Simulation summary

1. adsorbate-free Mo (110) facet, surface Mo atom (bonded to 10 Mo, and to B of the adsorbate; level with the adsorbate-free surface's top heavy atom) beside the adsorbed product of the step B2H6 → H* + B2H5* (B2H6 dissociates at its B-H bond), surface coverage 0.89 nm⁻²: PBEsol ΔSCF on r²SCAN+rVV10 geometries (remark: its lab check passed, but had no case like this; the product may have lower forms) core-level Mo 3d5/2 binding energy (from the Fermi level, calibrated to one measured line) 227.65 eV, core-level Mo 3d5/2 binding-energy shift (relative to the substrate's own line) -0.25 eV